AlBN2 (No. 156), (11-20) surface plane, 5.7 Å thick film by vdW-DF-cx -> theoretical minimum direct band gap 2.474 eV
monoclinic YLiO2 (No. 14), (010) surface plane, 6.1 Å thick film by DFT-PBE -> electron affinity χ 1.7 eV
MgYAg intermetallic (No. 157), Au at the Ag position (9-fold site), site fraction 1/9 by DFT-r2SCAN -> substitutional energy -1.4 eV
Ag3Cd3Sn2 intermetallic (No. 25) by RPBE -> density of states N(E) averaged over approximately EF ± 0.4 eV 0.322 states/eV per atom
PtFe3 intermetallic, film, in (111) orientation,, around 8 angstroms thick, outermost platinum swapped out for gold by DFT-r2SCAN -> vacuum work function 5.1 eV
HfTi2Ta3N6 (Pmm2) by DFT (LDA) (remark: doubtful: it includes the strain energy of another functional's geometry) -> enthalpy of formation -1.7 eV per atom
NaBi (P4/mmm), (101) surface, 11.3 Å film by LDA+SOC -> vacuum work function 3.8 eV
PbSi5Ge6 (No. 156), Bi at the Ge position (site 2 of 6), site fraction 1/18 by DFT (LDA) -> density of states N(E) averaged over approximately EF ± 0.4 eV 0.201 states/eV per atom
MoP, (10-10) film, about 14 Å thick by DFT-PBE -> theoretical band gap Eg 0.0 eV
ordered In0.5Ga0.5Sb (No. 156) by r2SCAN+rVV10 (remark: doubtful: it includes the strain energy of another functional's geometry) -> enthalpy of formation -0.2 eV per atom
barium titanium nickel antimonide BaTiNi2Sb2 (No. 160), (11-20) surface plane, 6.4 Å thick film by DFT-PBEsol -> electron affinity χ 3.6 eV
TaW2 intermetallic (No. 164), (10-10) surface plane, 7.9 Å thick film by DFT-PBEsol -> vacuum work function 4.4 eV
rock-salt PbTe, neutral Pb-on-Te antisite, supercell of 32 atoms, under tellurium-rich conditions by DFT-PBEsol -> formation energy E_f 2.9 eV
titanium nickel silicide TiNiSi2 (No. 123), vanadium at the Ti position, site fraction 1/8 by DFT-PBEsol -> length of lattice vector a 3.768 Å, lattice constant c 3.475 Å, average distance from the impurity site to the 12 nearest atoms 2.573 Å, atomic volume change ΔΩ/Ω0 -0.799 %
Al4SbAs3 (P-43m) by MACE-MPA-0 (machine-learned potential) -> bulk modulus K 70 GPa
L12 NiFe3, (111) surface plane, 6.0 Å thick film by DFT-PBEsol (remark: doubtful) -> spin polarisation near the Fermi level -62.54 %, largest on-site spin moment 2.677 μ_B
Al3AsSb2 (Imm2), neutral Sb vacancy, 30-atom cell, from the pure elements by DFT-r2SCAN (remark: doubtful: it includes the strain energy of another functional's geometry) -> formation energy E_f 3.7 eV
ordered In0.5Al0.5Se0.5Te0.5, freestanding sheet by PBE0@PBE (remark: doubtful) -> ionization potential 5.7 eV
Sb2S3 (No. 166), I at the S position (3-fold site), site fraction 1/21 by PET-MAD-S 1.6 (machine-learned potential) (remark: doubtful: it includes the strain energy of another functional's geometry) -> substitutional energy -0.1 eV
cadmium manganese sulfide CdMnS2 (No. 160), (11-20) surface plane, 8.2 Å thick film by DFT-PBE (remark: not the ground state) -> magnetic moment per atom 1.2 μB per atom
MgCd2Zn5O8 (P3m1), neutral Mg-on-Zn antisite (site 5 of 5), 48-atom cell by DFT-PBEsol -> average outward displacement of the defect's nearest neighbors 0.000 Å, maximum displacement of a host atom from its unrelaxed position 0.015 Å
molybdenum rhenium sulfide MoReS4 (No. 51), freestanding sheet, 2-layer stack by PBE+D3(BJ) -> average nearest-neighbor distance 2.389 Å, geometric thickness (center to center of the outermost atoms) 9.346 Å, mean spacing of neighbouring layers 6.050 Å
ScAlN2 (P3m1), (11-20) surface, 10.0 Å film by DFT-HSE06 -> ionization potential 4.9 eV
PtSn4 (Ccce), (001) surface, 6.4 Å film by DFT-r2SCAN -> average nearest-neighbor distance 2.649 Å, slab thickness between the outermost nuclei 4.944 Å, shortest interatomic distance 2.640 Å